Computed values

Q: What does LAK with a full core hole on r²SCAN geometries give for the O atom (of those within 4 Å) whose 1s level changes most at an O vacancy (charge 0) in amorphous phase of In-Ga-Zn-O with 2:3:1 cation stoichiometry (remark: such values missed their lab check; a learned potential made the glass; some sites may ionize in a larger cell; some sites include a lasting rearrangement of the glass)?
A: The chemical shift of the O K-edge NEXAFS onset from the same atom's defect-free value, mean across the 3 sites with 3 In and 1 Zn in the first coordination shell is -0.46 eV, the chemical shift of the O K-edge NEXAFS onset from the same atom's defect-free value, mean across the 5 sites with 1 In and 2 Ga in the first coordination shell is -0.43 eV, the ΔE_onset(O K-edge), defect minus pristine at the same atom, mean of 4 sites bonded to 1 In, 1 Ga and 1 Zn is -0.05 eV, the O K-edge XAS center-of-mass shift vs. the same atom with no defect (avg. of 32 sites) is -0.06 eV, the shift in the center of gravity of the O K-edge absorption spectrum relative to the same atom in the defect-free structure, lowest value among 32 sites is -0.83 eV and the change in centroid energy of an atom's O K-edge absorption on introducing the defect, highest of 32 sites is 0.52 eV.

Task: estimate the r²SCAN with half a core hole result for an O atom (of a hydroxyl; neighbours Zn at 1.99 Å (which has 5 O), Zn at 2.03 Å (4 O), Zn at 2.15 Å (5 O); H at 0.967 Å; 0.97 Å from the defect) at interstitial H (charge +1; as a hydroxyl; nearest metals Zn at 2.2 Å, Zn at 2.3 Å, Zn at 2.5 Å, Zn at 2.8 Å and Zn at 2.9 Å) in amorphous In-Zn oxide (In:Zn = 1:5) (remark: such values missed their lab check; a learned potential made the glass).
Answer: O K-edge NEXAFS onset shift referenced to the same atom without the defect 1.29 eV and ΔE_centroid (O K-edge XAS, relative to the same atom without the defect) 1.42 eV